crystal & symmetry & system & theory & remark & electron affinity [eV] \\
\hline
Ag2Cu2TeO6 & - & thin film exposing the (010) face, thickness ≈ 9 Å, indices referred to the ordered cell, Co substituted for the outermost Cu & DFT (PBEsol) & - & 4.64 \\
palladium(IV) fluoride & #64 & 2D sheet, 3-layer stack & HISS & doubtful & 9.97 \\
ordered In0.5Ga0.5N(100) surface & #26 & film 8.3 angstroms in thickness & DFT (PBEsol) & - & 4.77 \\
CsRb4Br5 & I4/mmm & (110) surface, 13.9 Å film & mBEEF & - & 1.24 \\
NaCrF6(001) surface & #225 & film 12.2 angstroms in thickness & hybrid DFT (HSE06) & doubtful & 7.76 \\
ordered Ga0.25Al0.75P0.5As0.5(11-20) surface & #156 & film 5.9 angstroms in thickness & DFT (r2SCAN) & - & 4.40 \\
scandium orthoaluminate perovskite(100) surface & #62 & film 5.2 angstroms in thickness & r2SCAN+D3(BJ) & - & 2.51 \\
NaLiSeO4(100) surface & #82 & film 5.3 angstroms in thickness & DFT (r2SCAN) & - & 1.88 \\
LaCO(010) surface & #12 & film 5.9 angstroms in thickness & DFT-LDA & - & 1.79 \\
Ba2PtPd(010) surface & #11 & film 6.9 angstroms in thickness & hybrid DFT (HSE06) & - & 2.51 \\
Cs2KCrBr6(110) surface & #225 & film 7.9 angstroms in thickness & hybrid DFT (HSE06) & - & 3.52 \\
GaVO4 & Cmcm & (110) surface, 9.2 Å film & DFT (PBEsol) & - & 3.80 \\
ordered Hg0.75Zn0.25Te(11-20) surface & #160 & film 6.8 angstroms in thickness & HISS & - & 3.80 \\
ordered MoS0.5Se0.5Te & #12 & 2D sheet, 1 monolayer & DFT-LDA & doubtful & 4.50 \\
Bi2Se2Te & - & S substituting for Se (3-fold site) in a sheet, 7.14% S & BLYP & doubtful & 4.10 \\
Ti2TeSe6 & - & substitutional Po on the Te site in a sheet, 1 out of 5 & HISS & - & 4.90 \\
HfWSi2C4(11-20) surface & #156 & film 8.0 angstroms in thickness & HSE12s+SOC & doubtful: this k-mesh is coarse for a metal & 3.84 \\
copper gallium ditelluride(11-20) surface & #156 & film 6.4 angstroms in thickness & DFT-LDA & - & 4.52 \\
MgLa2VO6(11-20) surface & #148 & film 8.3 angstroms in thickness & DFT (r2SCAN) & - & 3.58 \\
rhombohedral CrCl3 & R-3 & sheet, 1 layer & rev-vdW-DF2 & - & 4.99 \\
CaAgAsO4 & I-4 & (100) surface, 13.9 Å film & hybrid DFT (HSE06) & - & 3.56 \\
orthorhombic bismuth fluoride(100) surface & - & film 9.8 angstroms in thickness & DFT (r2SCAN) & - & 2.75 \\
Cs2MgI4(100) surface & #139 & film 14.5 angstroms in thickness & MS2 & - & 2.48 \\
Mg2CdS2Se & Cmc21 & (100) surface, 6.2 Å film & DFT (PBEsol) & - & 3.43 \\
KLiS & - & thin film exposing the (100) face, ca. 13 Å thick, outermost potassium exchanged for cesium & HISS+SOC & - & 0.83 \\
LuSeO3Cl & Pnma & (010) surface, 3.4 Å film & hybrid DFT (HSE06) & - & 1.86 \\
BiSbSeTe2 & #160 & 2D sheet, 2-layer stack & PBEsol+D3(BJ) & doubtful & 4.46 \\
CuAl2Se3I(010) surface & #8 & film 9.7 angstroms in thickness & DFT (r2SCAN) & - & 4.05 \\
AgPbSeF(101) surface & #129 & film 11.2 angstroms in thickness & HISS & - & 3.71 \\
ordered ZnS0.6Se0.4(100) surface & #44 & film 7.7 angstroms in thickness & hybrid DFT (HSE06) & - & 3.22 \\
CsAlTe2(100) surface & #140 & film 13.5 angstroms in thickness & DFT (r2SCAN) & - & 2.83 \\
CsTl2NbTe4(001) surface & #121 & film 9.0 angstroms in thickness & r2SCAN+D3(BJ) & - & 3.48 \\